Calculated properties

Formula  Symmetry  Functional  Remark  ΔE_mix vs. Immm MoZr2N and Immm TiZr2N [meV atom⁻¹]
Zr6MoTi2N3  C2/m, #12  LDA  doubtful: it includes the strain energy of another functional's geometry  -15.84